| formula | space group | case | theory | remark | result |
|---|---|---|---|---|---|
| α-cristobalite SiO2(101) with 4.9 single silanols per nm² | - | reaction O-SiHCl2* + N2O → O-SiCl2(OH)* + N2 (oxidant's insertion; following O-H* + SiHCl3 → O-SiHCl2* + HCl; the grafted Si is bonded to one O of the surface), 1.63 nm² cell | transition-state theory on HSE06-D3(BJ)//r²SCAN+rVV10 with a CCSD(T) cluster correction | not checked against measurements | base-10 logarithm of the forward reaction rate constant (s⁻¹) from the adsorbed complex at 300 °C -5.4; base-10 logarithm of the forward reaction rate constant (s⁻¹) from the adsorbed complex at 400 °C -2.7 |
| nickel monoaluminide | Pm-3m | uniaxial strain εzz, z ⊥ (110), εxx = εyy = εxy = 0 | DFT-r2SCAN | not checked against measurements; approximate; only a few wavevectors were tested | soft-phonon-limited theoretical strength (true stress) 24.8 GPa; relative elongation ΔL/L0 at the first loss of stability 11.5 % |
| amorphous Ga-Zn mixed oxide with a molar Ga-to-Zn ratio of 5:1 | - | Ga atom (with a share of the trapped electrons; neighbours O at 1.86, 1.94, 1.97 and 2.02 Å; nearest metal Ga at 2.60 Å; 1.61 Å from the defect) at an O vacancy (charge 0; the missing O was bonded to 3 Ga; nearest metals Ga at 1.4 Å, Ga at 1.6 Å, Ga at 2.0 Å, Ga at 2.8 Å and Zn at 3.1 Å) | HSE06 ΔSCF on r²SCAN geometries | not checked against measurements; a learned potential made the glass | Ga 2p core-level binding energy shift relative to the Ga average in the defect-free film -0.59 eV |
| wurtzite AlN | P63mc | Be on Al's site next to Zn on Al's site, charge -1, spin 1/2, about Cs symmetry, nucleus: Al with 4 N at 1.87 to 1.90 Å, 1.9 Å from the atom with the most spin, mean of 2 alike | r²SCAN on HSE06 geometries | the isotropic part lacks core polarization | a_iso(²⁷Al) -24.3 MHz; ²⁷Al anisotropic hyperfine constant b (A∥ = a + 2b) 0.66 MHz |
| 4H-SiC | P63mc | Ir on Si's site, 4H polytype, charge 0, spin 1/2, on the hexagonal site of Si, about Cs symmetry, nucleus: Ir with 4 C at 1.99 to 2.05 Å, part of the defect and with the most spin | PBEsol on HSE06 geometries | transition-metal guests' couplings missed their lab check; the orbital term is left out, and may be large; the isotropic part lacks core polarization | anisotropic ¹⁹³Ir hyperfine constant b (A∥ = a + 2b) 22.6 MHz |
| c-indium sesquioxide | - | Ru_In center, charge +1, spin 1, on the In site with 6 O at a mean 2.18 Å, about Ci symmetry, nucleus: In with 6 O at 2.12 to 2.29 Å, 3.34 Å from the atom with the most spin, mean of 2 alike | PBEsol on HSE06 geometries | the isotropic part lacks core polarization | indium-115 isotropic HFC constant 110 MHz; ¹¹⁵In dipolar hyperfine coupling T (A∥ = A_iso + 2T) 3.81 MHz |
| the aqueous cleavage of the Si-O bond of Si(NH2)2(OH)-OSiH3 (a cluster model of silicon oxynitride) by HF with H3PO4 | - | 3 further explicit waters, etchant at 1 mol/L, its parts already together, associative path | LC-ωPBE-D3(BJ)/SMD//B3LYP-D4 | this method missed its lab check; no saddle was found, so a constrained structure stands in for it | Gibbs free energy change at 25 °C from the separated reactants to transition state 1 (Si-F bond-forming step) 2.1 kJ mol⁻¹ |
| bare Ru(0001) surface | - | band of the antisymmetric N-C stretch of CH3 bonded to N (mixed with the rock of CH3 bonded to N; the higher in wavenumber of 2 such; 4 modes per cell) at the reacting site after the step Ta(NMe2)5 → Ta(NMe2)4* + NMe2*, simulation cell of 1.0 nm² | r²SCAN+rVV10 | not checked against measurements; the product may have lower forms | out-of-plane IR intensity per cell 1.9 km/mol |
| the gas-phase dissociation SeH(OSiMe3) → SeH + OSiMe3 | - | - | ωB97M-V//ωB97X-D3(BJ) | not checked against measurements | bond cleavage energy at 0 K 2.64 eV |
| oxygen vacancy near the interface between a HfO2/SiO2 stack and Si0.75Ge0.25(001) strained to the silicon lattice | - | 0.3 Å into the Si0.75Ge0.25 from interface 1, the upper (001) face of Si0.75Ge0.25 against SiO2, total charge 0, reaction: Si-Si + H2O → Si-OH + H-Si | DFT-HSE06 | one path at one site in one model; the molecule starts bonded to another atom; not checked against measurements | forward reaction barrier 3.30 eV; total-energy change from initial to final state 1.61 eV |
| elementary step CHNH* + * → CH* + NH* on Al-terminated Ni2Al3(10-11) | - | - | RPBE//rev-vdW-DF2 | - | forward barrier Ea,fwd, referenced to the adsorbed reactant 1.41 eV |
| O vacancy holding one H in amorphous In-Ge oxide (In:Ge = 5:1) | - | q = -1, H–In = 1.76 Å, nearest O at 2.53 Å from H | DFT-r2SCAN | a learned potential made the glass; this method's wavenumbers just missed their lab check | largest harmonic wavenumber of the hydrogen vibrations 1667 1/cm; Bader atomic charge of H -0.44 e |
| outward hopping of F atoms at the TiSi(210) surface with Si/Ti termination | - | axes b < c < a, the most weakly bound atom of an adsorbed layer of 5.1 F atoms/nm² (5 per cell), with the others left on the surface, from its most stable site up to 2.15 Å deep to that on the surface | BEEF-vdW + harmonic transition-state theory on rescaled rev-vdW-DF2 geometries and vibrations | not checked against measurements | log₁₀(k/s⁻¹) at 200 °C 9.1; log₁₀(k/s⁻¹) at 300 °C 9.8; log₁₀(k/s⁻¹) at 400 °C 10.2 |
| short-circuited Al/PbZr0.5Ti0.5O3/Al heterostructure (tetragonal P4mm film, all layers (001)-oriented) | - | 16 cation planes thick, ending in (Zr,Ti)O2 below and PbO above, ordered alloy, fcc Al strained to fit the film, abrupt single-domain model, at the bottom electrode | PBEsol with a finer k-mesh on r²SCAN+rVV10 geometries | the same calculation in r2SCAN+rVV10 missed its lab check; an electrode reconstructed; carriers spilled into the film in r2SCAN+rVV10, so barriers and fields reflect a pinned band edge, not the interface; includes any change in the interface's bonding | electron barrier with polarization pointing away from the electrode minus that with it pointing toward the electrode -0.54 eV |
| 3-cation-layer free-standing (001) slab of α-PbO2-structured SnO2 (Pbcn) | - | indexed with a = 4.7 Å, b = 5.7 Å, c = 5.2 Å, no adsorbates | one-shot HSE06 on r²SCAN+rVV10 orbitals and geometries | not checked against measurements; the k-mesh can miss a band edge | bulk-referenced electron affinity (average of the two surfaces) 6.10 eV |
| gaseous CF3CH=CHF | - | name: (E)-1,3,3,3-tetrafluoropropene | binary-encounter-Bethe (BEB) theory on G0W0 levels//ωB97X-D3(BJ) | not checked against measurements | total electron-impact ionization cross section at 12 eV 0.0517 Å²; total electron-impact ionization cross section at 15 eV 0.313 Å²; total electron-impact ionization cross section at 20 eV 1.55 Å²; total electron-impact ionization cross section at 30 eV 4.64 Å²; total electron-impact ionization cross section at 50 eV 8.08 Å²; total electron-impact ionization cross section at 70 eV 9.49 Å² |
| aqueous Ge–O cleavage reaction between F⁻ and Ge(OH)F2-OSiH3 (a molecular model of the oxide of SiGe) | - | with 3 extra explicit solvent waters and 1 molar etchant, a second alternative (associative) to the lowest-lying pathway found | ωB97M-V/SMD//B3LYP-D4 | this method missed its lab check | activation free energy at 25 °C (largest rise from the reactants or any earlier minimum) 31.8 kJ mol⁻¹ |
| silicon carbodiimide nitride | Aea2 | Ti_i center | DFT-HSE06 | - | d_min(Ti–N), q = -3 2.01 angstrom |
| aqueous [Mn(C6H5O7)(H2O)3] | - | octahedral, quintet, ligand bound by 1 alcohol O and 2 carboxyl O, protonated at carboxyl O; ligand, in any protonation state: citrate | ωB97M-V/SMD//B3LYP-D4 with 12 explicit outer waters | - | total IAO charge on the outer water molecules 0.19 e |
| titanium(IV) oxide(101) surface | P42/mnm | rutile-type structure, 17.4 Å slab, relaxed in the 1×1 cell, cut between atomic planes 0.97 Å apart, with O outermost on both sides, on one of the slab's two faces, for the Ti atom 0.80 Å below the outermost atom | DFT-r2SCAN | may depend on the slab's thickness | perpendicular relaxation δz with respect to the bulk site (positive outwards, minimum of 2 distinct values) -0.08 angstrom; Δz relative to the bulk site, outward positive, highest of 2 distinct values -0.07 angstrom; in-plane shift Δr∥ from the bulk lattice site 0.25 angstrom; Bader charge 2.29 e; closest Ti-O contact 1.801 angstrom |
| (Li, Ta)-codoped w-GaN with Li on 16.7% and Ta on 16.7% of cation sites | - | relaxed lattice parameters and positions (zero stress), one Ga32Li8Ta8N48 SQS, no configurational averaging | DFT-r2SCAN | not checked against measurements | ε11^S (static, ⊥ c) 12.22; static k value along c at fixed strain 16.65 |
| phosphosilicate glass with one P to eight Si (modelled as Si32P4O74) | - | reaction P=O + H2 → P(H)-OH of one molecule with one P=O bond, at one 1.45 Å bond picked for a low product, with the attacked P bonded to 4 O, and the double bond's O to 1 P, at the transition state | r²SCAN+rVV10 | the glass is a bond-switching model; other bonds change too; the highest of 2 saddles; a higher saddle may lie on the way | attacked-P Bader charge 3.65 e; q_Bader(double-bond O) -1.43 e; Bader effective charge of the attacking H atom from the molecule -0.61 e; Bader charge q(H) of the transferred atom 0.69 e |
| Ge(100)-(2×1), with one H on each dimer atom | - | Al atom (in C4H10AlO; bonded to O and C, and to Ge of the surface) of the adsorbed product of the step Ge-H* + AlMe2(OiPr) → Ge-AlMe(OiPr)* + CH4, coverage 0.78 per nm² | HSE06 ΔSCF on r²SCAN+rVV10 geometries | not checked against measurements; the product may have lower forms | ΔEb(Al 2p3/2) relative to the Al site with bonds to O and 2 C in an isolated Me2Al(OiPr) molecule -1.30 eV |
| organosilica glass (SiCOH) with equimolar CH3 and Si (model composition Si22C22O33H66) | - | one Cl2 molecule, at the migration bottleneck of one glass model, centred 1.17 Å from the nearest atom before gas insertion, tightest contact 2.51 Å from guest Cl to host H | r²SCAN+rVV10 | not checked against measurements; the glass is a bond-switching model; for the intact gas, which may also react with the glass; one of the path's saddles is unconfirmed, so the barrier may be too low; the top is approximate, as no saddle converged | ETS − E_gas for permeation (TS: highest point of the easiest path through the glass, gas: free-gas reference state) 0.35 eV; diffusion activation energy ED (maximum along the most favourable pathway through the glass, measured from the most stable site) 0.85 eV; ZPE correction to the permeation barrier 0.03 eV |